Fe₃Co₄ (110) surface (I4/mmm, No. 139) / r2SCAN meta-GGA (remark: on (110), next to Co and Fe) / barrier to splitting adsorbed H2O in r2SCAN: 0.68 eV / barrier to splitting gaseous H2O in r2SCAN: 0.12 eV / energy of H2O's fragments side by side in r2SCAN: -1.86 eV / transition-state energy for splitting H2O in r2SCAN: 0.122 eV
HfSe15O32 (Cm) / HSE06+D3 / formation energy: -0.81 eV/atom